surface decomposition of CH3I* to CH3* + I* on the Al termination of NiAl(100) by rev-vdW-DF2 (remark: this method missed its lab check) -> activation barrier relative to the adsorbed reactant 0.27 eV, energy of the activated complex relative to the reactant in the gas phase -0.47 eV
AlN, Re at the Al position, net magnetization 2 μB (q = +2), 1 μB (q = +1) by hybrid DFT (HSE06) (remark: such values missed their lab check) -> photoluminescence linewidth at 0 K for recombination of a conduction-band electron with the defect in charge state +2 0.46 eV, photoluminescence linewidth at 0 K for recombination of a valence-band hole with the defect in charge state +1 0.46 eV
alpha-Al2O3, C-C pair (C_O–C_O), charge -1, spin 1/2, about C1 symmetry, nucleus: O with 4 Al at 1.87 to 1.93 Å, 2.81 Å from the atom with the most spin by hybrid DFT (HSE06) -> smallest-magnitude principal value of the ¹⁷O hyperfine tensor -8.69 MHz, ¹⁷O HFC principal value Aii (second largest in magnitude) -8.71 MHz, principal component of A(¹⁷O) with the largest absolute value -16.3 MHz, core contribution to the ¹⁷O Fermi contact term 1.74 MHz
bare β-Ga2O3 (010) surface, C atom (in C4H12NSi; bonded to 3 H and N; 2.5 Å above the adsorbate-free surface's top heavy atom) of reacted SiMe2(NMe2)2 (split into C4H12NSi (on Ga and O) and C2H6N (on Ga)), θ = 0.73 nm⁻² by PBEsol ΔSCF on r²SCAN+rVV10 geometries (remark: not checked against measurements; the surface is metastable, as it has a lower form; other products may be lower) -> C 1s binding energy shift relative to C bonded to 3 H and one N in gas-phase SiMe2(NMe2)2 0.98 eV
Ti-substituted GaN (P63mc, Ga-site dopant fraction 2.78%, dopant concentration 1.2×10²¹ cm⁻³), neutral-dopant supercell, cell held at the pristine r2SCAN lattice, mirror-only site symmetry, spin-orbit coupling omitted by LAK on r²SCAN geometries (remark: not checked against measurements; another form is close in energy, and other methods may prefer it; dopant states pin the Fermi level, so the carrier count is an estimate) -> penetration of the Fermi level into the rigid conduction band of the undoped host filled with as many electrons 0.285 eV, DOS(EF) of the pristine host under equivalent rigid-band electron doping 4.3e+20 per eV per cm³
dimerized Si0.5Ge0.5(100)-(2×1) with all dimer atoms singly capped by chlorine, etch step (*Ge)SiCl3 + *Ge-Cl → *Ge + *Ge + SiCl4(g) (SiCl4 leaving, with a neighbour's Cl; once the site has reacted with 2 Cl2), at the Si that starts bonded to Cl at 2.07, Cl at 2.07, Cl at 2.08, Cl at 2.68 and Ge at 2.55 Å, whose 2.55 Å bond breaks, 1.22 nm² cell by transition-state theory on r²SCAN+rVV10 (remark: this method missed its lab check on barriers; includes the strain of a crowded layer; one random arrangement of the alloy) -> log10 of the first-order rate constant (s⁻¹) for crossing the reaction barrier at 25 °C 7.9, log10 of the first-order rate constant (s⁻¹) for crossing the reaction barrier at 250 °C 10.0, log10 of the first-order rate constant (s⁻¹) for crossing the reaction barrier at 600 °C 11.2
adsorbed Ti monomer at a type-B step (triangular microfacet) on Rh(111) by DFT (PBEsol) (remark: the same calculation in r2SCAN+rVV10 missed its lab check on metal adatoms) -> adsorption energy at the base of the step, with respect to an isolated atom (negative means binding) -7.659 eV
InAlP2 (P-4m2) with 1.56% of the P sites occupied by C (3.4×10²⁰ cm⁻³), ordered alloy, neutral dopants in a periodic supercell, undoped r2SCAN lattice parameters by DFT (r2SCAN) (remark: not checked against measurements) -> change in Fermi level penetration into the valence band caused by the spin–orbit interaction (undoped host, rigid-band model, matched hole concentration) 0.024 eV
GaSb [F-43m], in tension along [111], other stresses relaxed by DFT (r2SCAN) (remark: past the first instability in r2SCAN) -> lowest vibrational frequency of a small supercell strained 15% in tension (rigid translations removed, imaginary shown as negative) -0.83 THz
Ta2C [P-3m1], O_i diffusion, [001] direction, where diffusivity is lowest by r²SCAN + harmonic transition-state theory (remark: not checked against measurements; one saddle of the network is mostly a move of host atoms, with an assumed prefactor) -> base-10 logarithm of the diffusivity D (m²/s) at 100 °C -68.9, base-10 logarithm of the diffusivity D (m²/s) at 400 °C -40.5, base-10 logarithm of the diffusivity D (m²/s) at 800 °C -27.4, activation energy for diffusion from the Arrhenius slope at 400 °C 4.72 eV, log10 of the diffusion pre-exponential factor D0 (m²/s) at 400 °C -5.2
a single Ge adatom on monolayer 1T-PtS2 by transition-state theory on PBEsol with r²SCAN+rVV10's prefactor (remark: the same calculation in r2SCAN+rVV10 missed its lab check on barriers; only a scale, as the barrier is under 3 kT) -> hopping rate per path in the easiest direction at 400 °C 1.2e+11 s⁻¹
alpha-quartz SiO2 [P3221], Mg on Si's site next to S on O's site, charge +1, spin 1/2, about C1 symmetry, nucleus: O with 2 Si at 1.61 to 1.64 Å, 3.01 Å from the atom with the most spin by hybrid DFT (HSE06) (remark: this charge is never the stable one) -> atomic p spin population ρp (PAW sphere) 0.009 electrons
MgO, S at the O position, charge +1, spin 1/2, about D2h symmetry, nucleus: Mg with 5 O at 1.94 to 2.14 Å and 1 S at 2.32 Å, 2.32 Å from the atom with the most spin, mean of 4 alike by DD-PBE0 on HSE06 geometries -> CQ(²⁵Mg) -4.89 MHz, N↑ − N↓ in the atom's Voronoi cell 0.012 electrons
Ir(acac)3* → Ir(CH3C(O)CC(CH3)O)(acac)2* + H* on CO-modified Ir(111) (CO coverage 3.7 nm⁻²), 1.61 nm² cell, acac: acetylacetonate by RPBE//rev-vdW-DF2 -> transition-state energy relative to that on the clean surface, both referenced to the gas phase 1.43 eV
short-circuited WSi2(001)/Hf0.5Zr0.5O2(001)/WSi2(001) capacitor with a ferroelectric Pca2_1 film and Si-terminated electrodes, 8 cation planes thick, ordered alloy, tetragonal WSi2 strained to fit the film, abrupt single-domain model, polarization counted from cubic fluorite by RPBE on r²SCAN+rVV10 geometries (remark: not checked against measurements) -> normal component of the electric field within the film (negative if directed against the polarisation) 5.0 MV/cm
SiH2I2 on F-precovered (12.3 F/nm²) Ru/Si-terminated CsCl-type RuSi(110), supercell area of 0.97 nm² by r²SCAN+rVV10//rev-vdW-DF2 (remark: the same calculation in rev-vdW-DF2 missed its lab check on clean surfaces; the surface itself rearranges; the layer rearranges into a lower form than its reference; an adsorbed state may be short-lived; it may split as it lands; the layer has a lower arrangement that the search missed; may include a further rebuilding of the surface; it binds differently on the clean surface) -> E_ads − E_ads(clean surface), positive if weaker 1.34 eV